Crystal & System & Theory & Remark & Result \\
\hline
amorphous indium zinc oxide with an atomic In:Zn ratio of 2:1 & 14 O atoms (those within 4 Å of the defect) at an O vacancy holding one H (charge +1; as H on metal; the missing O was bonded to 3 In and 1 Zn; nearest metals In at 2.3 Å, In at 2.4 Å, In at 2.4 Å, Zn at 2.7 Å and In at 2.9 Å) & r2SCAN meta-GGA & not checked against measurements; a learned potential made the glass; the structure isn't a minimum in HSE06; includes a lasting rearrangement of the glass; without the cell's charged background, about 0.2 eV higher per unit of positive charge & mean initial-state O 1s binding-energy shift (relative to the same atoms without the defect) -0.17 eV \\
amorphous indium zinc oxide with an atomic In:Zn ratio of 5:1 & 11 non-hydroxyl O atoms (those within 4 Å of the defect) at interstitial H (charge +1; as a hydroxyl; nearest metals In at 2.5 Å, In at 2.6 Å, In at 2.7 Å, In at 2.8 Å and Zn at 2.9 Å) & r2SCAN meta-GGA & not checked against measurements; a learned potential made the glass; without the cell's charged background, about 0.2 eV higher per unit of positive charge & mean initial-state O 1s binding-energy shift (relative to the same atoms without the defect) 0.09 eV \\
amorphous gallium zinc oxide with an atomic Ga:Zn ratio of 5:1 & 12 O atoms (those within 4 Å of the defect) at an O vacancy (charge +2; the missing O was bonded to 3 Ga and 1 Zn; nearest metals Ga at 1.9 Å, Ga at 2.3 Å, Zn at 2.5 Å, Ga at 2.8 Å and Ga at 3.0 Å) & r2SCAN meta-GGA & not checked against measurements; a learned potential made the glass; includes a lasting rearrangement of the glass; without the cell's charged background, about 0.2 eV higher per unit of positive charge & mean initial-state O 1s binding-energy shift (relative to the same atoms without the defect) 0.10 eV \\
a-InGaZnO (In:Ga:Zn = 1:4:1) & 12 O atoms (those within 4 Å of the defect) at interstitial H (charge -1; as H on metal; nearest metals Ga at 1.8 Å, In at 1.9 Å, Ga at 2.2 Å, Ga at 3.2 Å and Ga at 3.3 Å) & r2SCAN meta-GGA & not checked against measurements; a learned potential made the glass; usually not the lowest form at this charge; includes a lasting rearrangement of the glass; without the cell's charged background, about 0.2 eV higher per unit of positive charge & mean initial-state O 1s binding-energy shift (relative to the same atoms without the defect) -0.08 eV \\
a-InGaZnO (In:Ga:Zn = 2:1:1) & 15 non-hydroxyl O atoms (those within 4 Å of the defect) at an O vacancy holding two H (charge +2; as one H on metal and a hydroxyl; the missing O was bonded to 1 In, 2 Ga and 1 Zn; nearest metals Ga at 1.7 Å, Zn at 2.0 Å, In at 2.2 Å, Ga at 2.9 Å and In at 3.8 Å) & r2SCAN meta-GGA & not checked against measurements; a learned potential made the glass; without the cell's charged background, about 0.2 eV higher per unit of positive charge & mean initial-state O 1s binding-energy shift (relative to the same atoms without the defect) 0.06 eV \\
amorphous In-Ga oxide (In:Ga = 1:2) & 14 non-hydroxyl O atoms (those within 4 Å of the defect) at interstitial H (charge -1; as a hydroxyl; nearest metals Ga at 2.5 Å, In at 2.7 Å, Ga at 2.8 Å, Ga at 3.0 Å and In at 3.1 Å) & r2SCAN meta-GGA & not checked against measurements; a learned potential made the glass; metals trap two of the electrons, and in HSE06 such forms are almost never as stable as charge +1; without the cell's charged background, about 0.2 eV higher per unit of positive charge & mean initial-state O 1s binding-energy shift (relative to the same atoms without the defect) -0.09 eV \\
amorphous Ga-Zn oxide (Ga:Zn = 1:2) & 12 O atoms (those within 4 Å of the defect) at an O vacancy holding one H (charge -1; as H on metal; the missing O was bonded to 1 Ga and 3 Zn; nearest metals Ga at 1.8 Å, Zn at 2.1 Å, Zn at 2.2 Å, Zn at 2.8 Å and Zn at 3.2 Å) & r2SCAN meta-GGA & not checked against measurements; a learned potential made the glass; metals trap two of the electrons, and in HSE06 such forms are almost never as stable as charge +1; without the cell's charged background, about 0.2 eV higher per unit of positive charge & mean initial-state O 1s binding-energy shift (relative to the same atoms without the defect) 0.12 eV \\
amorphous indium gallium oxide with an atomic In:Ga ratio of 1:5 & 12 O atoms (those within 4 Å of the defect) at an O vacancy (charge +2; the missing O was bonded to 3 Ga; nearest metals Ga at 2.2 Å, Ga at 2.3 Å, Ga at 2.3 Å, Ga at 3.4 Å and In at 3.4 Å) & r2SCAN meta-GGA & not checked against measurements; a learned potential made the glass; without the cell's charged background, about 0.2 eV higher per unit of positive charge & mean initial-state O 1s binding-energy shift (relative to the same atoms without the defect) 0.42 eV \\
a-InGaZnO (In:Ga:Zn = 4:1:1) & 13 O atoms (those within 4 Å of the defect) at an O vacancy (charge +2; the missing O was bonded to 2 In, 1 Ga and 1 Zn; nearest metals Zn at 2.2 Å, Ga at 2.3 Å, In at 2.5 Å, In at 2.5 Å and Ga at 3.2 Å) & r2SCAN meta-GGA & not checked against measurements; a learned potential made the glass; includes a lasting rearrangement of the glass; without the cell's charged background, about 0.2 eV higher per unit of positive charge & mean initial-state O 1s binding-energy shift (relative to the same atoms without the defect) -0.03 eV \\
amorphous indium gallium oxide with an atomic In:Ga ratio of 1:1 & 14 O atoms (those within 4 Å of the defect) at an O vacancy holding one H (charge -1; as H on metal; the missing O was bonded to 1 In and 3 Ga; nearest metals In at 1.5 Å, Ga at 1.7 Å, Ga at 2.1 Å, Ga at 2.7 Å and Ga at 3.0 Å) & r2SCAN meta-GGA & not checked against measurements; a learned potential made the glass; metals trap two of the electrons, and in HSE06 such forms are almost never as stable as charge +1; includes a lasting rearrangement of the glass; without the cell's charged background, about 0.2 eV higher per unit of positive charge & mean initial-state O 1s binding-energy shift (relative to the same atoms without the defect) -0.14 eV \\
bilayer of a-Al₂O₃ on top of a-InGaZnO₄ & model's 4 O atoms bonded to two Al and one In in the amorphous Al2O3 in a stack & PBEsol on HSE06 geometries & atoms' shifts narrowly missed their lab check; one small model of the interface & mean initial-state O 1s binding-energy shift (relative to the mean line inside the amorphous Al2O3) 0.03 eV; lowest initial-state O 1s binding-energy shift (relative to the mean line inside the amorphous Al2O3) -0.35 eV; highest initial-state O 1s binding-energy shift (relative to the mean line inside the amorphous Al2O3) 0.23 eV \\
a-Ga₂O₃ & 13 O atoms (those within 4 Å of the defect) at an O vacancy (charge +2; the missing O was bonded to 3 Ga; nearest metals Ga at 2.1 Å, Ga at 2.1 Å, Ga at 2.2 Å, Ga at 3.1 Å and Ga at 3.1 Å) & r2SCAN meta-GGA & not checked against measurements; a learned potential made the glass; without the cell's charged background, about 0.2 eV higher per unit of positive charge & mean initial-state O 1s binding-energy shift (relative to the same atoms without the defect) 0.46 eV \\
a-InGaZnO (In:Ga:Zn = 5:1:6) & 13 O atoms (those within 4 Å of the defect) at interstitial H (charge -1; as H on metal; nearest metals Zn at 1.6 Å, Zn at 1.7 Å, In at 3.1 Å, In at 3.4 Å and Zn at 3.4 Å) & r2SCAN meta-GGA & not checked against measurements; a learned potential made the glass; usually not the lowest form at this charge; includes a lasting rearrangement of the glass; without the cell's charged background, about 0.2 eV higher per unit of positive charge & mean initial-state O 1s binding-energy shift (relative to the same atoms without the defect) -0.02 eV \\
amorphous indium zinc oxide with an atomic In:Zn ratio of 1:2 & 11 non-hydroxyl O atoms (those within 4 Å of the defect) at interstitial H (charge -1; as a hydroxyl; nearest metals Zn at 2.2 Å, Zn at 2.4 Å, Zn at 2.5 Å, Zn at 2.5 Å and Zn at 2.6 Å) & r2SCAN meta-GGA & not checked against measurements; a learned potential made the glass; it may ionize in a larger cell; metals trap two of the electrons, and in HSE06 such forms are almost never as stable as charge +1; includes a lasting rearrangement of the glass; without the cell's charged background, about 0.2 eV higher per unit of positive charge & mean initial-state O 1s binding-energy shift (relative to the same atoms without the defect) 0.11 eV \\
a-InGaZnO (In:Ga:Zn = 2:3:1) & 11 O atoms (those within 4 Å of the defect) at interstitial H (charge -1; as H on metal; nearest metals In at 1.8 Å, In at 2.1 Å, Ga at 2.7 Å, Ga at 2.8 Å and In at 3.2 Å) & r2SCAN meta-GGA & not checked against measurements; a learned potential made the glass; the structure isn't a minimum in HSE06; usually not the lowest form at this charge; includes a lasting rearrangement of the glass; without the cell's charged background, about 0.2 eV higher per unit of positive charge & mean initial-state O 1s binding-energy shift (relative to the same atoms without the defect) -0.02 eV \\
amorphous In-Ga-Zn oxide (In:Ga:Zn = 1:1:2) & 10 O atoms (those within 4 Å of the defect) at interstitial H (charge -1; as H on metal; nearest metals Zn at 1.7 Å, Zn at 1.8 Å, Zn at 2.8 Å, Zn at 3.0 Å and In at 3.0 Å) & r2SCAN meta-GGA & not checked against measurements; a learned potential made the glass; usually not the lowest form at this charge; without the cell's charged background, about 0.2 eV higher per unit of positive charge & mean initial-state O 1s binding-energy shift (relative to the same atoms without the defect) -0.19 eV \\
amorphous InGaZnO4 (cooled at 3 K/ps) & 12 O atoms (those within 4 Å of the defect) at an O vacancy holding one H (charge -1; as H on metal; the missing O was bonded to 1 In, 1 Ga and 1 Zn; nearest metals Zn at 1.7 Å, In at 2.0 Å, Ga at 2.6 Å, Ga at 3.4 Å and Ga at 3.6 Å) & r2SCAN meta-GGA & not checked against measurements; a learned potential made the glass; metals trap two of the electrons, and in HSE06 such forms are almost never as stable as charge +1; without the cell's charged background, about 0.2 eV higher per unit of positive charge & mean initial-state O 1s binding-energy shift (relative to the same atoms without the defect) -0.12 eV \\
a-InGaZnO (In:Ga:Zn = 1:3:2) & 11 O atoms (those within 4 Å of the defect) at interstitial H (charge -1; as H on metal; nearest metals Ga at 1.8 Å, In at 2.1 Å, Ga at 2.5 Å, Zn at 2.6 Å and Ga at 2.6 Å) & r2SCAN meta-GGA & not checked against measurements; a learned potential made the glass; usually not the lowest form at this charge; without the cell's charged background, about 0.2 eV higher per unit of positive charge & mean initial-state O 1s binding-energy shift (relative to the same atoms without the defect) -0.27 eV \\